Q: What does DFT-r2SCAN give for the (114) face of orthorhombic Hf3Pd3Al2 in Cmcm, no. 63?
A: The surface energy is 1.63 J/m2.